According to HSE12s+SOC, In₇SnPb [P312, no. 149] has a density of states within about 0.4 eV of the Fermi level of 0.425 states/eV per atom and an energy of mixing from In7Sn2 and In7Pb2 in the P-31m structure of 2.135 meV/atom.
According to PBEsol, orthorhombic tridymite (SiO2) [C2221] (-0.8% uniaxial strain along [100]) has an energy relative to the unstrained cell of 0.150 meV/atom and a uniaxial stress, positive in tension of -0.376 GPa.
At the HSE06 level, GaAlO₃ [P2₁/m, no. 11] shows a volume of 10.7 Å³/atom.
At the PBEsol level, ScZr2AgCu2Al3 [Amm2] shows a lowest optical phonon at the zone centre (negative if imaginary) of 119.8 cm⁻¹, an electron-phonon coupling constant λ of 0.377 and an electrons' mean free path at 300 K of 4.165 nm.
According to r2SCAN+SOC, GaBiTeSe [Cm, no. 8] (remark: doubtful: it includes the strain energy of another functional's geometry) has an energy of mixing from GaBiTe2 and GaBiSe2 in the R-3m structure of 11.94 meV/atom.
At the PBEsol level, Na₂YKI₅Br [P1, no. 1] shows a volume of 40.0 Å³/atom.
According to rVV10, strontium dithionate [R3, no. 146] has a formation energy of -1.80 eV/atom.
At the PBEsol level, Au₅Cu [P3̄m1, no. 164] shows a phonon-limited resistivity at 300 K of 2.9 μΩ cm.
According to GAM, Nb₄Mo₃Pt [Pmmm, no. 47] has a theoretical band gap of 0.00 eV.
At the PBEsol level, PdIn [R3̄m, no. 166] shows a bulk modulus of 137 GPa.
According to RPA@r2SCAN, SrSnF₆ [R3̄m, no. 166] has a formation energy of -3.23 eV/atom.
According to HSE06, YPb2SbO6 [C2/m] (+3% shear strain between [001] and [010]) has a theoretical smallest direct gap of 3.520 eV, an energy relative to the unstrained cell of 2.719 meV/atom and a shear stress of 2.037 GPa.
According to PBEsol, CsRbLi₄Cl₆ [C2/m, no. 12] has a formation energy of -1.92 eV/atom.
At the rVV10 level, Nb₄C₂SeSTe₂ [Cm, no. 8] shows a density of states within about 0.4 eV of the Fermi level of 0.299 states/eV per atom, a highest zone-centre vibration of the computed cell of 564.2 cm⁻¹ and an energy of mixing from Nb2CSTe and Nb2CSeTe in the P3m1 structure of 0.661 meV/atom.
According to PBEsol, Cu₂ZnSnSeTe₃ [Cm, no. 8] (+3% biaxial strain in the (001) plane, other dimensions held) has a density of states within about 0.2 eV of the Fermi level of 0.117 states/eV per atom, an energy relative to the unstrained cell of 16.80 meV/atom and a mean in-plane stress, positive in tension of 3.139 GPa.
At the r²SCAN level, TiVMo2O6 [R3] (+3.6% biaxial strain in the (0001) plane) (remark: doubtful: the cells may be in different spin or electronic states, so their differences needn't come from the stated change) shows a volume of 10.9 Å³/atom.
According to r2SCAN0, rhombohedral lanthanum aluminate [R3̄c, no. 167] (+2.25% shear strain between [1-100] and [11-20]) has a theoretical smallest direct gap of 6.246 eV. As measured, unstrained LaAlO3 (perovskite, R-3c) has a band gap of 5.6 eV.
At the LC-ωPBE level, Zn₃HgW₂O₈ [P1, no. 1] (-2.4% uniaxial strain along [001]) shows a theoretical smallest direct gap of 6.302 eV.
At the r2SCAN+D3(BJ) level, Rb₂CaZnF₆ [Fm3̄m, no. 225] (on the lattice of Rb2CaCdF6) (remark: without LO-TO splitting) shows a highest zone-center phonon frequency of 422 cm-1.
At the AM05 level, MgZn₂SbAs [C2/m, no. 12] shows a density of states within about 0.4 eV of the Fermi level of 0.138 states/eV per atom.
According to rVV10, Sn₂Zn₂S₂TeSe [Pm, no. 6] has a mean electron effective mass of 0.26 m_e.
According to WC, Heusler VRu₂Si (at 5 GPa) (remark: not the ground state) has a density of states within about 0.2 eV of the Fermi level of 0.791 states/eV per atom, a mean Fermi velocity of 2.083 10⁵ m/s, a spin polarisation near the Fermi level of 72.64 % and a largest spin moment on one atom of 0.768 μB.
According to r²SCAN, wurtzite boron phosphide (+1.6% uniaxial strain along [0001]) has an energy relative to the unstrained cell of 4.191 meV/atom and a uniaxial stress, positive in tension of 7.292 GPa.
According to HSE06, B2Al4P5As [P3m1] (-0.75% biaxial strain in the (0001) plane) has a lattice constant a of 3.642 Å, a lattice constant c of 18.47 Å, a density of 2.813 g/cm³, a mean distance to the nearest neighbour of 2.190 Å, a shortest distance from P to its first shell of neighbours of 1.971 Å and a longest distance from P to its first shell of neighbours of 2.372 Å.